Simulation summary

According to HSEsol, the (100) face of CoAu2Zn5 (space group I4/mmm) (7.9 Å thick layer) (remark: doubtful) has a workfunction of 4.35 eV.
According to r2SCAN, a slab model of the (100) surface of CaAu2GaAl (≈8 Å thick, Al → Mg substitution at the outermost Al sites) has a workfunction of 3.62 eV.
At the PBEsol level, the (100) face of IrRh2Co4 (space group C2/m) (4.2 Å thick layer) shows a workfunction of 4.73 eV.
At the LDA level, the (110) surface of Rh2NiAl (space group Fm-3m) (10.4 Å film) shows a workfunction of 5.21 eV.
According to WC, the (001) surface of TiMnSb (space group P4/nmm) (6.0 Å film) has a workfunction of 3.67 eV.
According to mBEEF, the (100) face of CeRh2Sn2 (space group P4/nmm) (4.4 Å thick layer) (remark: doubtful) has a workfunction of 4.02 eV.
According to HSE12s+SOC, the (101) surface of NbRh (space group P4/mmm) (11.4 Å film) (remark: doubtful: the cells may differ in a second way, such as a distortion that only some of them made, so their differences needn't come from the stated change) has a workfunction of 4.32 eV.
According to r2SCAN+SOC, the (110) face of HfZrMoIr (space group F-43m) (11.5 Å thick layer) has a workfunction of 4.24 eV.
According to HSE06, a slab model of the (110) surface of Hf3MoRu2 (≈11 Å thick, Ru → Fe substitution at the outermost Ru sites) (remark: doubtful) has a workfunction of 4.24 eV.
At the r2SCAN level, the (11-20) face of Sn2AsTe (space group R-3m) (4.2 Å thick layer) shows a workfunction of 4.74 eV.
According to HISS, a slab model of the (100) surface of Ti2RuSi2 (around 9 Å in thickness, indices relative to the ordered structure's axes, outermost Ti exchanged for V) has a workfunction of 4.80 eV.
According to HSE06, the (10-11) face of Ti7Co6 (space group R-3m) (12.5 Å thick layer) has a workfunction of 3.50 eV.
According to PBEsol, the (110) face of Nb4N5 (space group I4/m) (9.7 Å thick layer) has a workfunction of 3.57 eV.
According to LDA, a sheet of ZrReS4 (space group C2/m) (3 layers) has a workfunction of 5.86 eV.
At the LDA level, the (101) face of ZrMnGe2 (space group P4/nmm) (10.4 Å thick layer) shows a workfunction of 4.64 eV.
At the PBEsol level, a slab model of the (0001) surface of Cu2Sn3 (around 8 Å in thickness) shows a workfunction of 4.12 eV.